Task: estimate the PBEsol result for Ce2SnPbO6 (R3) (+2% biaxial strain in the (0001) plane).
Answer: a 6.297 Å, c 14.51 Å, ρ 7.019 g cm⁻³, mean nearest-neighbour (NN) spacing 2.234 Å, shortest O nearest-neighbour distance 2.205 Å and longest O bond length in the first coordination shell 2.394 Å

Q: What does PBE give for CrIr3B4 (P63/m)?
A: The a is 7.492 Å and the c is 3.450 Å.

Task: estimate the r2SCAN result for trigonal Al3P2As (P-3m1, #164) ((0001)-plane biaxial strain: +3%).
Answer: a 3.706 Å, c 8.766 Å, ρ 3.469 g cm⁻³, mean nearest-neighbour (NN) spacing 2.571 Å, shortest Al nearest-neighbour distance 2.550 Å and longest Al bond length in the first coordination shell 2.649 Å

Task: estimate the PBE result for TaMn2IrCo2 (Pmma).
Answer: a 12.60 Å, b lattice parameter 2.744 Å and c 4.588 Å

Task: estimate the PBE result for monoclinic InAuS3 (C2/c, #15) ((100)-plane biaxial strain: -2.4%).
Answer: a 5.558 Å, b lattice parameter 11.83 Å, c 7.234 Å, ρ 6.040 g cm⁻³, mean nearest-neighbour (NN) spacing 2.420 Å and shortest In nearest-neighbour distance 2.566 Å

Q: What does PBE give for hexagonal Mn2SbPb (P-6m2, #187)?
A: The a is 4.136 Å, the c is 5.751 Å, the ρ is 8.554 g cm⁻³, the mean nearest-neighbour (NN) spacing is 2.778 Å, the shortest Pb nearest-neighbour distance is 2.807 Å and the longest Pb bond length in the first coordination shell is 2.807 Å.

Q: What does rVV10 give for Sn4Ge4Te9S3 (P1) (-3% uniaxial strain along [100])?
A: The a is 7.538 Å, the b lattice parameter is 8.091 Å, the c is 10.78 Å, the ρ is 5.206 g cm⁻³, the mean nearest-neighbour (NN) spacing is 2.573 Å and the shortest S nearest-neighbour distance is 2.275 Å.

Q: What does PBE+D3(BJ) give for Ga8Se7S (P3m1) (-2.4% biaxial strain in the (0001) plane)?
A: The a is 3.661 Å, the c is 32.02 Å, the ρ is 5.104 g cm⁻³, the mean nearest-neighbour (NN) spacing is 2.432 Å, the shortest Ga nearest-neighbour distance is 2.363 Å and the longest Ga bond length in the first coordination shell is 2.446 Å.